Simulation summary

We ran HSE on Fe on Si's site in GeSi3 (P-4m2) (an ordered alloy, on the 2g site with 2 Si + 2 Ge neighbours at a mean 2.38 Å, with the pure elements as reservoirs) (remark: a hybrid suits this metal reservoir poorly; not checked against measurements) and found that its ΔH_f (E_F = E_VBM + E_g/2) is 2.24 eV, its defect charge state q (E_F at midgap) is -1 e, its E_f(q = 0, E_F = E_VBM) is 2.35 eV and its E_f(q = -1, E_F = E_VBM) is 2.70 eV.
We ran HSE on interstitial Al in MgO (Fm-3m) (with the pure elements as reservoirs) (remark: a lower state may be missing; not checked against measurements) and found that its ΔH_f (E_F = E_VBM + E_g/2) is 5.85 eV, its defect charge state q (E_F at midgap) is 3 e, its E_f(q = +3, E_F = E_VBM) is -3.96 eV, its E_f(q = +2, E_F = E_VBM) is 0.50 eV and its E_f(q = +1, E_F = E_VBM) is 5.14 eV.